{"compound": "amorphous HfO₂ with 6.7 OH/nm²", "system": "reaction C6H11O* + H2 → C6H12O + H* at a full inhibitor layer of 3-hexyne (bound by hexyne + H* → C6H11*; 2.5 per nm²), 1.19 nm² cell", "method": "r2SCAN+rVV10", "remark": "one patch of a glass that a learned potential made; the reference surface relaxed to a lower form", "Bader partial charge on the reacting Hf atom in the transition-state structure [e]": 2.68, "Bader partial charge on the reacting O atom in the transition-state structure [e]": -1.24}